With a collision-limit estimate on ωB97M(2)//PBE0-D3(BJ), we obtain for the gas-phase reaction ZnH(OMe) → ZnH + OMe (remark: not checked against measurements) a log10 of the upper-bound first-order rate constant (s⁻¹) in the high-pressure limit at 200 °C of -23.2, a log10 of the upper-bound first-order rate constant (s⁻¹) in the high-pressure limit at 300 °C of -16.1 and a log10 of the upper-bound first-order rate constant (s⁻¹) in the high-pressure limit at 400 °C of -11.2. With transition-state theory on optB88-vdW//r2SCAN+rVV10, we obtain for the reaction C6H4N3* + H2O → benzotriazole + OH* at a full inhibitor layer of benzotriazole (bound by benzotriazole + OH* → C6H4N3* + H2O; 2.1 per nm²) on amorphous SiO2 film surface with an areal OH density of 4.1/nm² (1.45 nm² supercell, gas pressure 10 Pa) (remark: r2SCAN+rVV10 missed its lab check on layers' densities and losses; one patch of a glass that a learned potential made; the slab has a lower form) an Ea,des of the gaseous product at 250 °C (Arrhenius) of 0.80 eV and a decadic logarithm of the rate constant for release of the gaseous product from the surface in s⁻¹ at 250 °C of 9.2. Calculations on the reaction H2O* + Cl* → HCl* + OH* on Si/Ti-terminated C54-TiSi2(131) (axes a < b < c) with harmonic transition-state theory on optB88-vdW//rev-vdW-DF2 (remark: the same calculation in rev-vdW-DF2 missed its lab check on barriers; freeing the products takes more than this barrier; a reactant or product has no intact minimum) yield a log10 of the site-normalized forward rate constant in s⁻¹ at unit coverages, 200 °C of 0.1, a log10 of the site-normalized forward rate constant in s⁻¹ at unit coverages, 300 °C of 2.3 and a log10 of the site-normalized forward rate constant in s⁻¹ at unit coverages, 400 °C of 3.8. Calculations on one CO molecule in phosphosilicate glass (P/Si molar ratio 0.125, simulated as Si32P4O74) (single-cell bottleneck, center-to-nearest-atom distance 2.21 Å in the pristine glass, closest gas–glass approach 2.53 Å between O and O) with rev-vdW-DF2 on r2SCAN+rVV10 geometries (remark: not checked against measurements; the glass is a bond-switching model) yield a gas permeation barrier, taken as the maximum insertion energy along the easiest path through the glass with respect to the free gas of 0.90 eV and a migration energy Em (deepest site to the peak of the lowest-barrier path across the glass) of 1.21 eV. With r2SCAN, we obtain for an O atom (neighbours Zn at 1.93 Å (which has 4 O), Zn at 2.00 Å (4 O), In at 2.10 Å (5 O), Zn at 2.16 Å (5 O); 2.53 Å from the defect) at an O vacancy (charge +2; the missing O was bonded to 3 In and 2 Zn; nearest metals In at 2.5 Å, In at 2.5 Å, Zn at 2.5 Å, In at 2.6 Å and Zn at 2.7 Å) in a-In-Zn-O (cation ratio In:Zn = 1:5) (remark: not checked against measurements; a learned potential made the glass; without the cell's charged background, about 0.2 eV higher per unit of positive charge; with the core hole its sign may differ) an initial-state O 1s core-level shift (CLS) from the mean O binding energy in the defect-free film of 0.25 eV and an initial-state ΔBE(O 1s) vs. the same atom without the defect of 0.53 eV. With r2SCAN-D4//ωB97X-D3(BJ), we obtain for the gas-phase dissociative ionization e⁻ + SiCpH → SiCp + H⁺ + 2 e⁻ (remark: not checked against measurements) a reaction threshold energy from thermochemistry at 0 K of 16.57 eV. Calculations on a single Ir adatom atop a coherently strained Pt monolayer on Ir(111) with r2SCAN+rVV10 (remark: not checked against measurements; functionals disagree on its spin; the added element's arrangement is assumed) yield a minimum activation energy for surface diffusion by hopping of 0.187 eV. With ωB97M-V/SMD//B3LYP-D4, we obtain for the aqueous reaction H3PO4 + Si2H6 → P(O)(OH)2(OSiH3) + SiH4 (undissociated molecules at 1 mol/L in pure water, no explicit solvent) (remark: checked against only a few measurements) a ΔrG(25 °C) of -81.4 kJ/mol and an Eel(products) − Eel(reactants) of -80.9 kJ/mol. With r2SCAN on HSE06 geometries, we obtain for a nearest-neighbor Al_{Si}–O_{i} pair in diamond cubic Si in Fd-3m (charge 0, spin 1/2, about Cs symmetry, nucleus: Si with 4 Si at 2.35 to 2.36 Å, 3.64 Å from the atom with the most spin) (remark: this charge is never the stable one; probably depends on the cell's size; sensitive to the k-mesh; the isotropic part lacks core polarization) a ²⁹Si isotropic hyperfine coupling constant of -19.6 MHz and an axial component b of the ²⁹Si hyperfine tensor (A∥ = a + 2b) of -6.05 MHz. With HSE06 on r2SCAN geometries, we obtain for an O atom (bonded to 3 In and 1 Ga; 2.87 Å from the defect) at interstitial H (charge -1; as a hydroxyl; nearest metals Ga at 2.2 Å, In at 2.6 Å, In at 2.6 Å, Zn at 2.9 Å and In at 3.4 Å) in amorphous InGaZnO4 (cooled at 270 K/ps) (remark: such values missed their lab check; a learned potential made the glass; it may ionize in a larger cell; metals trap two of the electrons, and in HSE06 such forms are almost never as stable as charge +1) a ¹⁷O quadrupolar coupling constant C_Q of -2.09 MHz. Calculations on the Σ79 (10 7 3)[-111] symmetric tilt grain boundary in bcc Mo with PBEsol (remark: not checked against measurements) yield a W_sep of 4.60 J/m2. Calculations on the gas-phase dissociation GeMe3(NH2) → GeMe2(NH2) + CH3 with r2SCAN-D4//ωB97X-D3(BJ) (remark: not checked against measurements) yield a BDE at 0 K of 3.02 eV. With r2SCAN+rVV10, we obtain for a C atom (bonded to H and 2 C, and to Rh of the surface; one of 5 alike) of intact adsorbed aniline on clean Rh(111) surface (adsorbed at a surface density of 1.01 × 10¹⁴ per cm²) a bonded C–H distance of 1.09 Å, a minimum bond distance r_min(C–C) of 1.43 Å, an upper end of the C–C bond-length range of 1.46 Å, an adsorbate–substrate bond distance d(C–Rh) of 2.17 Å and a vertical position with respect to the top non-H surface atom prior to adsorption of 2.2 Å. With HSE06 + a hydrogenic model with r2SCAN's band mass, we obtain for interstitial As in β-MoSi2 in P6222 (remark: an unsure finite-size correction; a lower state may be missing; this method missed its lab check) a (−1/0) level relative to the valence band maximum of 0.00 eV and a (−1/0) level's depth below the conduction band minimum of 0.54 eV. Calculations on the reaction F* + H* → HF(g) (recombinative desorption) at two neighbouring atoms of a step's edge (C-F and C-H) on H-precovered 4H-SiC(0001) surface with bilayer steps, bare only where the reaction needs open sites (surface supercell of 2.62 nm²) with rev-vdW-DF2//r2SCAN+rVV10 (remark: not checked against measurements; its electronic state is in doubt; other bonds change too; the surface rearranged as it relaxed) yield a ΔE_rxn (adsorbed products, before desorption) of 2.50 eV and a desorption energy E_des (gaseous product) of 0.24 eV. With binary-encounter-Bethe (BEB) theory on Hartree-Fock orbitals with an ωB97M-V threshold, we obtain for gaseous ZrF4(PMe3) (name: tetrafluoro(trimethylphosphine)zirconium) (remark: not checked against measurements; Hartree-Fock's electronic state may differ from DFT's) a Maxwellian electron-impact ionization rate coefficient at Te = 2 eV of 1.9e-16 m³/s, a Maxwellian electron-impact ionization rate coefficient at Te = 3 eV of 1.7e-15 m³/s, a Maxwellian electron-impact ionization rate coefficient at Te = 5 eV of 1.4e-14 m³/s and a Maxwellian electron-impact ionization rate coefficient at Te = 10 eV of 9.2e-14 m³/s. Calculations on H_i near the a-HfO2/a-SiO2 interface (amorphous HfO2 layer, 5.5 Å away from interface 2, bonded to 1 oxygen when the charge is +2 and to 3 hafnium when it is -1, Fermi level at the top of the valence band of amorphous HfO2, with respect to H2 molecules) with r2SCAN (remark: one site in one model; a charge may be bound only by the small cell; not checked against measurements) yield a formation energy of the defect with charge q = +2 of -1.94 eV. With PBE0-D3(BJ)//ωB97X-D3(BJ), we obtain for the gas-phase dissociative electron attachment e⁻ + BMe2(OMe) → BMe2⁻ + OCH3 (remark: not checked against measurements) a reaction threshold energy from thermochemistry at 0 K of 5.70 eV. With ωB97M-V//ωB97X-D3(BJ), we obtain for the gas-phase dissociation AlCl2(NEtMe) → AlCl2 + NEtMe (remark: not checked against measurements) a BDE at 0 K of 4.01 eV. With HSE06, we obtain for O interstitial near the Si(110) interface with SiO2 (7.9 Å into the Si from interface 1, bonded to 2 Si at charge 0) (remark: one site in one model) a net spin magnetic moment in charge state 0 of 0.00 Bohr magnetons, a nearest-neighbor distance of the O atom, to Si, charge state 0 of 1.615 Å and a q_IAO(O), charge state 0 of -0.92 e. With DD-r2SCAN + one-dimensional multiphonon theory with HSE06 coupling, we obtain for a nearest-neighbor As_{N}–V_{Ga} pair in wurtzite GaN in P63mc (net magnetization 0 μB (q = -1), 1 μB (q = -2)) (remark: the same atoms are lower as another defect; a lower electronic state was found; one charge is never the lowest (negative U); such values missed their lab check badly, and real capture can be far faster) a direct multiphonon electron capture cross-section at 300 K, charge state -1 of 1.2e-18 cm². Calculations on SiMe3(NMe2) adsorbed on hydroxylated rutile SnO2(110), with 4.7 terminal OH and 4.7 bridging OH per nm² (molecularly adsorbed at 0.78 per nm²) with HSE06-D3//r2SCAN+rVV10 (remark: not checked against measurements; depends on the slab's thickness) yield a binding energy to the surface (negative if bound) of -0.82 eV. Calculations on a free-standing wire, 0.45 nm across and running along [010], of Ru2Si in Pnma (5 atoms/cell, cell formula Ru3Si2) with RPBE on rescaled r2SCAN geometries yield an electronic density of states at the Fermi energy, N(EF) of 0.485 states/(eV atom). With HSE06 on r2SCAN geometries, we obtain for a Zn atom (neighbours O at 1.83, 1.90 and 2.03 Å; H at 1.68 Å; nearest metal Zn at 2.71 Å; 1.68 Å from the defect) at interstitial H (charge 0; as H on metal; nearest metals Zn at 1.7 Å, Zn at 1.8 Å, Zn at 3.0 Å, Zn at 3.1 Å and Zn at 3.3 Å) in amorphous Ga-Zn oxide (Ga:Zn = 1:5) (remark: a learned potential made the glass; this form is never the stable one in HSE06) a local s spin magnetization inside the PAW sphere of -0.019 electrons, a np↑ − np↓ within the atomic PAW sphere of 0.016 electrons and a net spin of d character in the atom's projector augmented-wave sphere of 0.091 electrons.